Simulation summary

Crystal	Space group	Case	measured	Theory	Remark	Result
CoPt7	Fm-3m	-	-	SOGGA	without LO-TO splitting	ω_max(Γ) 216 1/cm
Sc₂Pd₂Zn	C2/m	-	-	SOGGA	-	average DOS within approximately ±0.4 eV of the Fermi level 0.684 states/eV per atom
BaCu₂HfS₄	I222	uniaxially strained by +1.2% along [100]	-	r2SCAN	without LO-TO splitting	ω_max(Γ) 359 1/cm
InAl₃P₂As₂	Cm	-	-	HSE06	-	computed minimum direct energy gap 2.526 eV
MgHgSn₂As₂P₂	C2	-	-	HSEsol	-	reciprocal of the direction-averaged inverse hole effective mass 0.164 m0; formation energy referenced to the I4̄ phases of MgHgSn₂As₄ and MgHgSn₂P₄ 3.484 meV per atom
CdSnZn₂Te₄	C2/m	-	-	r2SCAN	-	frequency of the lowest Γ-point optical mode (negative values denote imaginary frequencies) 34.16 1/cm
Ba₂LaAsO₆	Fm3̄m	-	-	PET-OMat-S (machine-learned potential)	without LO-TO splitting	ω_max(Γ) 686 1/cm
Hf2AgCu	P4/mmm	-	-	LDA+SOC	-	average DOS within approximately ±0.2 eV of the Fermi level 1.074 states/eV per atom; avg. Fermi velocity vF 4.005 10⁵ m/s
VWMoRu	F4̄3m	-	-	LDA	without LO-TO splitting	ω_max(Γ) 240 1/cm
Ga₅PAs₄	I4̄m2	(001) in-plane biaxial strain of +0.8%	-	PBEsol	without LO-TO splitting	ω_max(Γ) 345 1/cm
NaSrInF₆	P312	using the NaSrGaF₆ cell parameters	-	optB88-vdW	-	computed minimum direct energy gap 5.469 eV
ZrS₂	R3̄m	(0001) in-plane biaxial strain of +2%	unstrained ZrS2 (P-3m1): density = 3.82 g/cm³ (pycnometry)	r2SCAN+D3(BJ)	-	a-axis lattice constant 3.746 angstrom; cell length c 35.00 angstrom; density 3.638 g cm⁻³; mean nearest-neighbor separation 2.579 angstrom; minimum distance from Zr to its nearest neighbors 2.578 angstrom; maximum distance from Zr to its first-shell neighbors 2.579 angstrom
LiZn₂ScO₄	I4̄2m	-	-	r2SCAN+D3(BJ)	-	E_f -2.36 eV per atom
YLaAl₂O₆	R3̄	-	-	r2SCAN	-	ε(0) 16.2
GaAs	P42/mnm	-	GaAs (phase not stated): band gap = 1.4 eV (direct, absorption edge)	HSE06	-	computed Eg 1.32 eV
Sr₂AgSb	R3̄m	-	-	HSE06	-	computed minimum direct energy gap 0.360 eV
BaLaZn₂In₂	P3̄m1	-	-	r2SCAN+SOC	-	V/N 28.7 Å³ per atom
Sc₂CoIn	P4/mmm	under biaxial strain of -1.5% in the (100) plane, other dimensions fixed	-	r2SCAN	-	frequency of the lowest Γ-point optical mode (negative values denote imaginary frequencies) 127.7 1/cm
ScYAl₂N₄	P2/m	-	-	HSE06	-	E_f -1.49 eV per atom
Sr₂SeH₂	I4/mmm	+6.75% shear deformation between [110] and [001]	-	PBEsol	without LO-TO splitting	ω_max(Γ) 934 1/cm
Sn₂SeTe	R3̄m	-	-	HSE06	-	V/N 29.6 Å³ per atom
Ba₂Bi₂O₅	P2₁/c	-	-	PBEsol	-	ε(0) 31.7
K₂Se	Fdd2	-	-	SCAN	-	computed Eg 2.40 eV
beta-Ga2Se3	Cc	+1.6% biaxial strain in the (001) plane	unstrained Ga2Se3 (β, Cc): band gap = 1.98 eV (300 K, indirect, optical absorption)	DD-r2SCANH	-	computed Eg 2.40 eV